crystal  symmetry  case  functional  remark  result
Ga3AlN3P  #160  (0001) plane strained biaxially by -1%  PBEsol  -  energy relative to the unstrained cell 2.923 meV/atom; mean in-plane stress, positive in tension -3.515 GPa
MnRu4Si3  #139  -  MACE-MPA-0 (machine-learned potential)  -  elastic Debye temperature 551.2 K
AlTeF  #2  -  PET-MAD-S 1.6+D3(BJ) (machine-learned potential)  -  bulk modulus 22 GPa
Na2ScBiSe2S2  #10  -  optPBE-vdW  doubtful  electron effective mass 0.84 m_e
Sr3CaSe4  #221  -  PBEsol  -  volume 28.8 Å³/atom
CsMg3ZnSbAs2  #25  -  r²SCAN  -  hole mass (harmonic mean over directions) 0.360 m_e
ThSnSe3  P21/m  -  PBEsol  -  transverse speed of sound in a polycrystal 1.959 km/s; elastic Debye temperature 215.6 K
MoSe2 (molybdenum(IV) selenide)  #187  pressurized to 1 GPa  r2SCAN+D3(BJ)  -  volume 21.7 Å³/atom
Pd5AuSn3  P63/mcm  at 7.5 GPa  PET-OMAD-S (machine-learned potential)  -  volume 16.0 Å³/atom
LaIrGe2  #63  -  LDA  doubtful: it includes the strain energy of another functional's geometry  formation energy -0.84 eV/atom
SrMnIrAs2  #22  +0.8% uniaxial strain parallel to [001]  SevenNet-l3i5 (machine-learned potential)  -  volume 20.2 Å³/atom
Pb2S3  P21/c  -  PBEsol  -  density of states within about 0.4 eV of the Fermi level 0.294 states/eV per atom
TiMoReS6  #156  -  LDA  -  magnetic moment 0.00 μB/atom
LaInHgTe3  Cmcm  -  HSE06  -  calculated smallest direct gap 1.317 eV
IrSb  Fm-3m  -  HSE06  -  calculated band gap 0.00 eV
Zr2PtNi3In2  #115  -  r²SCAN  -  density of states within about 0.2 eV of the Fermi level 0.697 states/eV per atom
Li2V2Se3S  #156  -  r²SCAN  -  volume 16.4 Å³/atom
Pt4S3Se3Te2  #8  -  r2SCAN+D3(BJ)  -  shortest distance from Te to its first shell of neighbours 2.647 Å; longest distance from Te to its first shell of neighbours 2.667 Å
Ac2S2Te  #164  -  HSE06  -  calculated band gap 3.09 eV
Li2CdSiS2Te2  C2  on the lattice of Li2ZnSiS2Te2  PBEsol  -  bulk modulus 44 GPa
Ca2HgO2Cl2  #12  -  MGGAC  doubtful  hole mass (harmonic mean over directions) 2.436 m_e
InYTe2  P4/mmm  -  SevenNet-0 (machine-learned potential)  -  bulk modulus 45 GPa
HgSnSeTe  #123  -  vdW-DF3-opt2  doubtful: it includes the strain energy of another functional's geometry  formation energy -0.22 eV/atom
PtSbSe  #156  -  MS-PBEl  -  calculated band gap 0.00 eV
Pt4Ni4Ga  #139  -  MACE-MPA-0 (machine-learned potential)  -  volume 13.4 Å³/atom
HfGe2SiO8  #59  -  TPSS  doubtful: it includes the strain energy of another functional's geometry  formation energy -2.32 eV/atom
Sc4Ni6SiGe  #164  +0.8% uniaxial strain parallel to [11-20]  r²SCAN  -  lattice constant a 4.987 Å; lattice constant c 7.730 Å; density 6.281 g/cm³; mean distance to the nearest neighbour 2.523 Å; shortest distance from Ge to its first shell of neighbours 2.453 Å; longest distance from Ge to its first shell of neighbours 2.458 Å
MoWIr2Co4  Amm2  -  PBEsol  -  lattice constant a 4.140 Å; lattice constant b 5.264 Å; lattice constant c 9.065 Å; density 15.13 g/cm³; mean distance to the nearest neighbour 2.539 Å
ZnV2Se4  #12  -  PET-OMat-S (machine-learned potential)  without LO-TO splitting  highest zone-center phonon 324 cm-1
SrCaPb2Se4  #74  -  HSE06  -  calculated smallest direct gap 2.505 eV
C7H5As  #7  -  HISS+SOC  -  calculated band gap 3.09 eV
HfNiGa  P-62m  -  r²SCAN  -  lattice constant a 6.815 Å; lattice constant c 3.375 Å; density 11.26 g/cm³; mean distance to the nearest neighbour 2.549 Å; shortest distance from Ga to its first shell of neighbours 2.450 Å; longest distance from Ga to its first shell of neighbours 2.556 Å